DFT results

crystal  space group  method  result
C10H10Ag3N3O12S2  Pc  r2SCAN+rVV10  nearest neighbours (O–H) 0.98 Å; nearest neighbours (N–H) 1.04 Å; nearest neighbours (C–H) 1.08 Å; nearest neighbours (O–N) 1.25 Å; nearest neighbours (C–O) 1.26 Å; nearest neighbours (C–C) 1.36 Å
C₁₂H₁₂N₂O₂  C2/c, #15  r2SCAN+rVV10  nearest neighbours (C–H) 1.08 Å; nearest neighbours (O–N) 1.29 Å; nearest neighbours (C–N) 1.36 Å; nearest neighbours (C–C) 1.38 Å
Ce₅Ir₄  Pnma, #62  r2SCAN  nearest neighbours (Ce–Ir) 2.76 Å; nearest neighbours (Ir–Ir) 2.78 Å
SrNbO₃  Cmcm, #63  r2SCAN  nearest neighbours (Nb–O) 1.98 Å; nearest neighbours (Sr–O) 2.43 Å
Ti₃Ir₂Ge₃  P-62m, #189  r2SCAN  nearest neighbours (Ir–Ge) 2.54 Å; nearest neighbours (Ti–Ge) 2.70 Å
Li₄P₂O₇ (lithium diphosphate)  P-1, #2  r2SCAN  nearest neighbours (P–O) 1.51 Å; nearest neighbours (Li–O) 1.87 Å
UCrGa2  P21/m  r2SCAN  nearest neighbours (U–Cr) 2.06 Å; nearest neighbours (Ga–Ga) 2.62 Å
LaPt₂Al₂  P4/nmm, #129  r2SCAN  nearest neighbours (Pt–Al) 2.51 Å; nearest neighbours (La–Pt) 3.31 Å
CsTcCoP₂  I-4m2, #119  r2SCAN  nearest neighbours (Co–P) 2.26 Å; nearest neighbours (Tc–P) 2.26 Å; nearest neighbours (Cs–P) 3.71 Å
Ca₂AgAu₃Zn₄  P-4m2, #115  r2SCAN  nearest neighbours (Au–Zn) 2.53 Å; nearest neighbours (Ag–Zn) 2.61 Å; nearest neighbours (Ca–Au) 3.19 Å
BaNiO3-type barium titanium sulfide  -  r2SCAN  nearest neighbours (Ti–S) 2.43 Å; nearest neighbours (Ba–S) 3.39 Å
KTaF₆ (potassium hexafluorotantalate)  Fm-3m, #225  r2SCAN  nearest neighbours (Ta–F) 1.91 Å; nearest neighbours (K–F) 2.64 Å
Hf₂MoCu  P4/mmm, #123  r2SCAN  nearest neighbours (Hf–Mo) 2.82 Å; nearest neighbours (Hf–Cu) 2.85 Å
KPuSn2Br8  P2/m  r2SCAN+rVV10  nearest neighbours (Pu–Br) 2.87 Å; nearest neighbours (Sn–Br) 2.88 Å; nearest neighbours (K–Br) 3.16 Å
BaYbCdSb2  Cmc21  r2SCAN+rVV10  nearest neighbours (Cd–Sb) 2.84 Å; nearest neighbours (Yb–Sb) 3.12 Å; nearest neighbours (Ba–Sb) 3.49 Å
Tl4ICl3  Cmmm  r2SCAN+rVV10  nearest neighbours (Tl–Cl) 3.13 Å; nearest neighbours (Tl–I) 3.39 Å
alpha-terbium metaborate  -  r2SCAN  nearest neighbours (B–O) 1.33 Å; nearest neighbours (Tb–O) 2.30 Å
YIrBi  P-62m  r2SCAN  nearest neighbours (Ir–Bi) 2.82 Å; nearest neighbours (Y–Ir) 3.03 Å
C12H9GdN2O8  Cc  r2SCAN+rVV10  nearest neighbours (H–O) 0.98 Å; nearest neighbours (H–C) 1.08 Å; nearest neighbours (C–O) 1.25 Å; nearest neighbours (N–C) 1.33 Å; nearest neighbours (Gd–O) 2.32 Å
Y₂CoNi₃Ge₄  P-4m2, #115  r2SCAN  nearest neighbours (Ni–Ge) 2.35 Å; nearest neighbours (Co–Ge) 2.38 Å; nearest neighbours (Y–Ge) 3.08 Å
K₄AgCd₃F₁₂  Im-3m, #229  r2SCAN  nearest neighbours (Ag–F) 2.19 Å; nearest neighbours (Cd–F) 2.19 Å; nearest neighbours (K–F) 3.10 Å
PtAlO2  P63/mmc  r2SCAN  nearest neighbours (Al–O) 1.89 Å; nearest neighbours (Pt–O) 2.04 Å
CaMg₁₄NiO₁₆  Pmmm, #47  r2SCAN+U  nearest neighbours (Mg–O) 2.01 Å; nearest neighbours (Ni–O) 2.01 Å; nearest neighbours (Ca–O) 2.13 Å
NiSiAsP₂  Cm, #8  r2SCAN  nearest neighbours (Ni–Si) 2.25 Å; nearest neighbours (P–P) 2.25 Å; nearest neighbours (As–P) 2.36 Å